We ran PBEsol on SrRu2S4O2 (C2) and found that its mean distance from the Sr site to its 2 nearest neighbours is 2.433 Å.